Calculated properties

Calculations on electrons in monoclinic Ba$_4$Au$_2$AsP in P2/m, no. 10 with r2SCAN + SOC (remark: The undoped crystal's own electrons and holes change the coefficient by 10 μV/K or more up to 10¹⁸ per cm³ at 600 K and up to 10¹⁹ at 900 K, and the second set's often at heavier doping and lower temperature too. Those values hang on the gap, and on giving electrons and holes the same relaxation time. r2SCAN usually makes a gap too narrow. HSE06 gives these bands a gap of 0.93 eV) yield a max. power factor/τ (T = 300 K) of 6.7 ×10¹⁰ W/(m K² s), a max. power factor/τ (T = 600 K) of 19 ×10¹⁰ W/(m K² s) and a max. power factor/τ (T = 900 K) of 31 ×10¹⁰ W/(m K² s).